Calculated properties

(010)-oriented Cs2BaI4 surface [C2/m], 10.1 Å thick by HSE12 → ionization potential 6.44 eV
(100)-oriented Sn2Ge3C surface [Imm2], 9.7 Å thick by r2SCAN meta-GGA → ionization potential 4.57 eV